At the hybrid DFT (HSE06) level, the (0 1 0) facet of RbInP (rubidium indium phosphide) (C2/m, No. 12) (8.3 Å film) shows a calculated bandgap of 1.06 eV. According to DFT (PBEsol), a film, in (001) orientation, of In2Se (indium selenide) (about 9 Å thick) has a calculated bandgap of 0.00 eV. According to hybrid DFT (HSE06), the (110) surface of InSnI3 (C2/m) (17.2 Å film) has a calculated bandgap of 2.31 eV. At the hybrid DFT (HSE06) level, the (1 0 0) ordered Cd0.5Zn0.5S surface (Pna2_1, No. 33) (10.2 Å film) shows a calculated bandgap of 2.82 eV. According to DFT (r2SCAN), the (11-20) facet of TiNbMo2N4 (titanium niobium molybdenum nitride) (P-6m2, No. 187) (7.1 Å film) has a calculated bandgap of 0.00 eV. At the WC level, the (11-20) intermetallic TaMo6 surface (R-3, No. 148) (11.8 Å film) shows a calculated bandgap of 0.00 eV. According to hybrid DFT (HSE06), intermetallic ZrPd4Zn5 (P4/mmm, No. 123) has a calculated bandgap of 0.00 eV. At the BEEF-vdW level, the (110) surface of Fe8Ga (I4/mmm) (6.0 Å film) shows a calculated bandgap of 0.00 eV. At the hybrid DFT (HSE06) level, the (1 0 0) CaCo2SiP surface (I4mm, No. 107) (3.8 Å film) shows a calculated bandgap of 0.00 eV. At the DFT (r2SCAN) level, intermetallic HfNb3Rh12 (Im-3m, No. 229) shows a calculated bandgap of 0.00 eV. At the BEEF-vdW level, NbRhP (niobium rhodium phosphide) (Pnma, No. 62) shows a calculated bandgap of 0.00 eV. In experiments on it, the band gap is 0 eV (C37 (Co2Si type), a metal, no gap). At the DFT-LDA level, CsBiN (cesium bismuth nitride) (C2/m, No. 12) shows a calculated bandgap of 0.00 eV.